Calculated properties

GaHg2CsTe4 (001) surface (I222, #23), 14.1 Å thick layer by HSE06 -> conduction band minimum below the vacuum level 3.54 eV
GaZnMg6 (Amm2, #38), neutral Mg vacancy (site 2 of 4), 32-atom supercell, elemental reference states by PBEsol -> defect formation energy 0.54 eV
Fe4Pd4Ni (I4/mmm), (001) surface, 5.4 Å film by HSE06 -> maximum local spin moment 3.444 μ_B
SnSc6MgN8 (P-42m, #111), Si incorporated on the N sublattice (next to 1 Mg and 3 Sc), on 1 of 16 sublattice sites by r2SCAN -> calculated largest energy gap near the Fermi level 0.465 eV, calculated HOMO-LUMO gap 0.405 eV